## hydroxylated bixbyite In2O3(111), with 3.4 bridging OH per nm², surface In atom (bonded to 5 O; 1.5 Å below the adsorbate-free surface's top heavy atom) beside the adsorbed product of the step O-Sn(NMe2)3* + H2O → O-Sn(NMe2)2(OH)* + HNMe2 (earlier: Sn(NMe2)4 binds at O-H and loses NMe2 as HNMe2), coverage 0.56 per nm²
PBEsol ΔSCF on r2SCAN+rVV10 geometries results
remark: its lab check passed, but had no case like this; the product may have lower forms
core-level In 3d5/2 binding-energy shift (relative to the substrate's own line): 0.42 eV